Simulation summary

Formula	Case	Method	Remark	Result
bare α-Al2O3(0001)	band of the Al-O stretch of O bonded to three Al and Hf (mixed with the antisymmetric Al-O stretch of O bonded to three Al and Hf; Hf-O stretch of O bonded to three Al and Hf; one mode per cell) at the reacting site after the step HfCl4 → HfCl3* + Cl*, 1.4 nm² cell	r2SCAN+rVV10	not checked against measurements; other bonds also changed, which the equation doesn't show; the product may have lower forms	infrared intensity (per cell, field normal to the surface) 75 km/mol
OH-terminated amorphous SiO2 (4.1 OH nm⁻²)	band of the O-H stretch of hydrogen-bonded OH bonded to Si (2 modes per cell) at the reacting site before the step O-H* + O-MoOCl3* → (O)2MoOCl2* + HCl (earlier: MoOCl4 binds at O-H and loses Cl as HCl), 1.5 nm² per periodic cell	GGA-PBEsol	not checked against measurements; one small patch, and a learned potential made the glass; rough, from few k-points	infrared intensity (per cell, summed over both in-plane directions) 3100 km/mol
OH-terminated amorphous InGaZnO4 (6.9 OH nm⁻²)	band of the Ga-O stretch of OH bonded to Ga (the lower in wavenumber of 2 such; one mode per cell) at the reacting site before the step O-H* + TiCl4 → O-TiCl3* + HCl, 1.2 nm² per periodic cell	GGA-PBEsol	not checked against measurements; one small patch, and a learned potential made the glass	infrared intensity (per cell, field normal to the surface) 32 km/mol
otherwise H-covered Si(110)	band of the symmetric stretch of H bonded to two Si (one mode per cell) at the reacting site after the step Si2H5* → SiH* + SiH4(g) (at two bonded surface atoms (Si-Si2H5 and Si-H)), 1.3 nm² cell	rev-vdW-DF2	not checked against measurements; the product may have lower forms	infrared intensity (per cell, field normal to the surface) 1.2 km/mol
β-Si3N4(0001) with 6.0 NH2 and 6.0 NH per nm²	band of the antisymmetric N-H stretch of hydrogen-bonded NH2 bonded to Si (one mode per cell) at the reacting site after the step N-H* + N-Hf(NH2)3* → (N)2Hf(NH2)2* + NH3 (earlier: HfCl4 binds at N-H and loses Cl as HCl, then NH3 replaces the grafted group's Cl with NH2, releasing HCl (three times)), 1.5 nm² cell	r2SCAN+rVV10	not checked against measurements; the product may have lower forms	infrared intensity (per cell, field normal to the surface) 4.7 km/mol
hydroxylated (-111) face of monoclinic-phase HfO2 with singly coordinated OH at 2.3 nm⁻² and bridging OH at 2.3 nm⁻²	band of the symmetric In-C stretch of CH3 bonded to In (one mode per cell) at the reacting site after the step O-H* + InMe3 → O-InMe2* + CH4, 1.3 nm² per periodic cell	r2SCAN+rVV10	not checked against measurements; noisy force constants; the product may have lower forms	infrared intensity (per cell, field normal to the surface) 18 km/mol
Ge(001)-(2×1):H surface	band of the bend of GeH bonded to two Ge (mixed with the bend of H bonded to two Ge; the lower in wavenumber of 2 such; one mode per cell) at the reacting site after the step H* + H* → H2(g) (with both atoms from the first of two neighbouring top atoms that aren't dimerised (GeH-H and GeH-H); each site atom also has an outer H), 2.6 nm² per periodic cell	GGA-PBEsol	not checked against measurements; the product may have lower forms	infrared intensity (per cell, field normal to the surface) 0.1 km/mol
clean Mo(110) surface	band of the in-plane vibration of H bonded to three Mo (mixed with the up-and-down vibration of H bonded to three Mo; the lower in wavenumber of 2 such; one mode per cell) at the reacting site after the step Et* → CH2=CH2* + H* (earlier: Et is adsorbed alone), 1.1 nm² per periodic cell	GGA-PBEsol	not checked against measurements; the product may have lower forms	infrared intensity (per cell, field normal to the surface) 0.1 km/mol
clean Ru(0001) surface	band of the umbrella of CH3 bonded to three Ru (2 modes per cell) at the reacting site before the step AlMe2* → AlMe* + Me* (earlier: AlMe3 monomer dissociates at its bond to Me), 1.0 nm² per periodic cell	r2SCAN+rVV10	not checked against measurements; one Me had left the Al atom beforehand, which the equation doesn't show; other bonds also changed, which the equation doesn't show	infrared intensity (per cell, field normal to the surface) 22 km/mol